Simulation summary

| compound | symmetry | system | functional | remark | result |
|---|---|---|---|---|---|
| AuCu3 | I4/mmm, tetragonal | neutral vacancy on the Cu sublattice (site 1 of 2), 32-atom cell | HSE06 hybrid DFT | - | mean density of states in a window of roughly ±0.4 eV centred on EF 0.239 states/eV per atom |
| La5PSe4 | I4/mmm, tetragonal | - | r2SCAN meta-GGA | - | mean density of states in a window of roughly ±0.4 eV centred on EF 0.520 states/eV per atom |
| La2RuSi | R3m, rhombohedral | neutral native Ru interstitial, 28-atom cell | rev-vdW-DF2 | doubtful: the average over energy may be far from the value at the Fermi level itself, and can even change the other way | mean density of states in a window of roughly ±0.4 eV centred on EF 0.945 states/eV per atom |
| Al4Ni2TiZn | I4/mmm, tetragonal | substitutional Nb impurity at the Ti site, 1 in 4 | HSEsol | - | mean density of states in a window of roughly ±0.4 eV centred on EF 0.279 states/eV per atom |
| MgPt2Ga | I4/mmm | - | r2SCAN+SOC | - | mean density of states in a window of roughly ±0.4 eV centred on EF 0.231 states/eV per atom |
| W3Pt11 | Pm | neutral Pt vacancy (site 2 of 6), 28-atom cell | rMS-RPBEl | - | mean density of states in a window of roughly ±0.4 eV centred on EF 0.698 states/eV per atom |
| Al7Co | P2/m, monoclinic | substitutional Ge impurity at the Al site (site 2 of 5), 14.3% Ge | revTPSS | - | mean density of states in a window of roughly ±0.4 eV centred on EF 0.427 states/eV per atom |
| Hf2NbSi8Ti | C222, orthorhombic | substitutional Sc impurity at the Hf site, 1 in 8 | r2SCAN+SOC | - | mean density of states in a window of roughly ±0.4 eV centred on EF 0.269 states/eV per atom |
| Cu3SbSe4 | Pmm2, orthorhombic | - | HSE06 hybrid DFT | - | mean density of states in a window of roughly ±0.4 eV centred on EF 0.344 states/eV per atom |
| ordered Hf0.375Zr0.5Ti0.125N | Cm, monoclinic | neutral native N interstitial, 48-atom cell | BEEF-vdW | - | mean density of states in a window of roughly ±0.4 eV centred on EF 0.324 states/eV per atom |
| MoNbSe4 | R3m, rhombohedral | - | r2SCAN meta-GGA | - | mean density of states in a window of roughly ±0.4 eV centred on EF 0.391 states/eV per atom |
| ZrRhIn | Amm2 | - | HSE06 hybrid DFT | - | mean density of states in a window of roughly ±0.4 eV centred on EF 0.585 states/eV per atom |
| PS3Se4Y8 | R-3m, rhombohedral | neutral vacancy on the Se sublattice (site 2 of 2), 32-atom cell | GGA-PBEsol | - | mean density of states in a window of roughly ±0.4 eV centred on EF 0.381 states/eV per atom |
| MgO4V2 | Imma, orthorhombic | substitutional Ag impurity at the Mg site, 1 in 4 | r2SCAN meta-GGA | - | mean density of states in a window of roughly ±0.4 eV centred on EF 0.379 states/eV per atom; electron spin polarization in an energy window around EF 100 %; total magnetic moment per cell 15 μB; maximum site-projected spin moment 1.809 μB |
| zirconium monosulfide | P4/nmm, tetragonal | substitutional W impurity at the Zr site, 1 in 16 | HISS | - | mean density of states in a window of roughly ±0.4 eV centred on EF 0.371 states/eV per atom |
| Y3PdAuAgIn3 | P3 | - | GAM | - | mean density of states in a window of roughly ±0.4 eV centred on EF 0.550 states/eV per atom |
| D0c AlPt3 | - | - | BEEF-vdW | - | mean density of states in a window of roughly ±0.4 eV centred on EF 0.518 states/eV per atom |
| C3In2N3Zr8 | P-3m1, trigonal | neutral vacancy on the In sublattice, 48-atom cell | r2SCAN+D3(BJ) | - | mean density of states in a window of roughly ±0.4 eV centred on EF 0.328 states/eV per atom |
| Pt3S3Se2Te3Ti | Cm, monoclinic | - | r2SCAN+D3(BJ) | - | mean density of states in a window of roughly ±0.4 eV centred on EF 0.195 states/eV per atom; energy relative to the composition-weighted average of TiPt3S3Se5 and TiPt3S3Te5 in their Cm forms 5.223 meV/atom |
| BCaRu | P4/nmm, tetragonal | neutral vacancy on the Ru sublattice, 24-atom cell | r2SCAN meta-GGA | - | mean density of states in a window of roughly ±0.4 eV centred on EF 0.527 states/eV per atom |
| Ga2LaRu2 | I4/mmm, tetragonal | substitutional Pd impurity at the Ru site, 1 in 10 | HSE06 hybrid DFT | - | mean density of states in a window of roughly ±0.4 eV centred on EF 0.349 states/eV per atom |
| Y2CuAl3 | P63/mmc | - | BEEF-vdW | - | mean density of states in a window of roughly ±0.4 eV centred on EF 0.645 states/eV per atom |
| Au5In | P4/mmm, tetragonal | substitutional Hg impurity at the In site, 1 in 4 | HSE06 hybrid DFT | - | mean density of states in a window of roughly ±0.4 eV centred on EF 0.268 states/eV per atom |
| MnNb2S4Se2 | P3m1, trigonal | substitutional Hf impurity at the Nb site (site 2 of 2), 1 in 8 | r2SCAN+rVV10 | not the ground state | mean density of states in a window of roughly ±0.4 eV centred on EF 0.368 states/eV per atom; electron spin polarization in an energy window around EF 8.09 %; total magnetic moment per cell 11.21 μB; maximum site-projected spin moment 3.412 μB |